Calculated properties

HSE predicts that TiZn in No. 65 has a calculated band-gap energy of 0.00 eV.
GGA-PBEsol gives SrAg2SnSi in No. 107 an E_f of -0.36 eV atom⁻¹.